First-principles data

Li on Ga's site next to Mg on Ga's site in wurtzite GaN (space group P63mc) (charge -1, spin 1, about Cs symmetry, nucleus: Ga with 4 N at 1.92 to 1.96 Å, 5.13 Å from the atom with the most spin) was studied in PBEsol on HSE06 geometries (remark: the isotropic part lacks core polarization), where its isotropic ⁶⁹Ga hyperfine coupling a equals -34.0 MHz and its axial ⁶⁹Ga hyperfine coupling b (A∥ = a + 2b) equals 1.37 MHz.
Within HSE, C in an interstitial position (C_i) in monoclinic gallia (charge +1, spin 1/2, about C1 symmetry, nucleus: Ga with 6 O at 1.93 to 2.08 Å, 3.2 Å from the atom with the most spin) (remark: this charge is never the stable one; the isotropic part lacks core polarization) is found to have an isotropic ⁶⁹Ga hyperfine coupling a of 137 MHz and an axial ⁶⁹Ga hyperfine coupling b (A∥ = a + 2b) of 4.74 MHz.
Mg on Ga's site next to interstitial H in zinc-blende GaAs (space group F-43m) (charge -1, spin 1/2, about Cs symmetry, nucleus: Ga with 4 As at 2.41 to 2.47 Å, 4.86 Å from the atom with the most spin) was studied in r2SCAN on HSE06 geometries (remark: this charge is never the stable one; not fully relaxed; the isotropic part lacks core polarization; in a test radical the isotropic part was over 25% off the all-electron value), where its isotropic ⁶⁹Ga hyperfine coupling a equals 213 MHz and its axial ⁶⁹Ga hyperfine coupling b (A∥ = a + 2b) equals 5.68 MHz.